{"compound": "α-cristobalite SiO2(101) with 4.9 single silanols per nm²", "system": "O atom (in C6H18HfMgN3O; bonded to Hf and Mg; accepting an H bond from O) of the adsorbed product of the step Mg-O-H* + Hf(NMe2)4 → Mg-O-Hf(NMe2)3* + HNMe2 (earlier: MgCp2 binds at O-H and loses Cp as CpH, then H2O replaces the grafted group's Cp with OH, releasing CpH), coverage 0.61 per nm²", "method": "r2SCAN on r2SCAN+rVV10 geometries", "remark": "the product may have lower forms", "initial-state Bader charge of O (no core hole) [e]": -1.32, "final-state partial charge on O from Bader analysis, including the charge of the core hole [e]": -0.77, "core-hole-induced increase in the adsorbate's Bader electron count (overestimates CT)": 0.10}
{"compound": "hydroxylated monoclinic HfO2(-111) surface (2.3 terminal OH/nm², 2.3 bridging OH/nm²)", "system": "surface O atom (bonded to 3 Hf, and to Si of the adsorbate; 1.1 Å below the adsorbate-free surface's top heavy atom) beside intact adsorbed SiH3(NiPr2), θ = 0.76 nm⁻²", "method": "r2SCAN on r2SCAN+rVV10 geometries", "initial-state Bader charge of O (no core hole) [e]": -1.51, "final-state partial charge on O from Bader analysis, including the charge of the core hole [e]": -0.92}